CoSb₂O₃Br₂, Pb_Sb center in a sheet, Pb doping level: 25%
functional: DFT (r2SCAN)
remark: not the ground state
total magnetization of the cell: 7 μB
maximum site-projected spin moment: 2.773 μB

monoclinic InAu₂Bi in Pm, neutral V_Bi center, 24-atom simulation cell
functional: hybrid DFT (HSE06)
D(E) averaged from about 0.4 eV below to about 0.4 eV above EF: 0.346 states/eV per atom

orthorhombic Li₅NBr₂ (010) surface in Immm, film thickness 9.0 Å
functional: optB88-vdW
theoretical energy band gap: 1.12 eV

monoclinic Ni₃Si₄ in C2/m
functional: MACE-MPA-0 (machine-learned potential)
ΔHf: -0.39 eV per atom

tetragonal V₅W₂Cr in I4/mmm, Ni_Cr center, 1-in-4 replacement
functional: hybrid DFT (HSE06)
D(E) averaged from about 0.4 eV below to about 0.4 eV above EF: 0.748 states/eV per atom

Pb2SBr2 in Cmcm, sheet, 2 layers
functional: hybrid DFT (HSE06)
theoretical minimum direct energy gap: 2.771 eV

rhombohedral Sr₄In₂Ga in R3̄m
functional: HSEsol
D(E) averaged from about 0.2 eV below to about 0.2 eV above EF: 0.805 states/eV per atom

monoclinic Mo₂Se₃Te in Pm
functional: rVV10
volume per atom: 23.1 A^3/atom

InAlTe3 in P21/c, (001) surface, 11.1 Å film
functional: HSE03
CBM depth below vacuum: 4.16 eV

tetragonal Sc₂CoSi₂ in P4/mbm
functional: WC
D(E) averaged from about 0.4 eV below to about 0.4 eV above EF: 0.717 states/eV per atom

Sr₂CaMg₃, (110) slab, with a thickness of about 9 Å, orientation given in the ordered crystal's own axes
functional: HISS+SOC
D(E) averaged from about 0.2 eV below to about 0.2 eV above EF: 0.756 states/eV per atom

trigonal InGaAlSb₃ in P3m1
functional: PET-OMat-S (machine-learned potential)
Voigt–Reuss–Hill shear modulus: 22.69 GPa
Young's modulus (Voigt–Reuss–Hill average): 57.68 GPa
elastic stiffness coefficient c11: 75.24 GPa
elastic stiffness coefficient c12: 26.88 GPa
elastic stiffness coefficient c13: 22.42 GPa
elastic stiffness coefficient c33: 84.40 GPa

orthorhombic CaMgAuIn (010) surface in Cmc2₁, film thickness 10.4 Å
functional: DFT (PBEsol)
γ_surf: 0.78 J m⁻²

tetragonal TaNb₂Mo₅ in I4/mmm
functional: PET-MAD-S 1.6 (machine-learned potential)
lowest zone-center optical phonon frequency (negative if imaginary): 111.9 cm⁻¹

monoclinic LaBi₃Fe₄O₁₂ in Pm, neutral Fe_Bi center (site 2 of 3), 40-atom simulation cell
functional: r2SCAN+rVV10
total magnetization of the cell: 45 μB
maximum site-projected spin moment: 4.057 μB

CsCl-type PdCu, Ir_Pd center, 1-in-16 replacement
functional: DFT (PBEsol)
energy of substitution: 1.14 eV

TaSi2C3 in Cm, Sc substituting for Ta (site 2 of 2), 1 in 6
functional: optB88-vdW
D(E) averaged from about 0.4 eV below to about 0.4 eV above EF: 0.221 states/eV per atom

orthorhombic Co₃Ga₂Ge in Cmmm, neutral V_Ge center, 24-atom supercell, elemental reference states
functional: MACE-MPA-0 (machine-learned potential)
ΔEf: 0.89 eV

hexagonal UPdIn (101̄0) surface in P6̄2m, film thickness 6.2 Å
functional: DFT (LDA)
total magnetic moment per atom: 0.89 Bohr magnetons per atom

triclinic Ca₄GeTe₃S₂ in P1
functional: hybrid DFT (HSE06)
theoretical energy band gap: 2.44 eV

In₃SeF₇, neutral V_F center (site 1 of 3) in a sheet, 33-atom simulation cell
functional: hybrid DFT (HSE06)
remark: doubtful
total magnetization of the cell: 1 μB

monoclinic Sr₄SbBr₅ (010) surface in C2/m, film thickness 9.2 Å
functional: BEEF-vdW
remark: doubtful: it includes the strain energy of another functional's geometry
γ_surf: 0.40 J m⁻²

tetragonal Cu₅AlP in P4/mmm, As_P center, 1-in-4 replacement
functional: DFT (r2SCAN)
unit-cell edge length a: 3.817 Å
lattice parameter c: 6.193 Å
avg. dopant–NN distance (8 neighbors): 2.407 Å
volumetric strain based on volume per atom: 1.473 %

monoclinic PdNi₂Sn₄ (110) surface in C2/m, film thickness 3.9 Å
functional: r2SCAN+rVV10
remark: doubtful: it includes the strain energy of another functional's geometry
γ_surf: 1.27 J m⁻²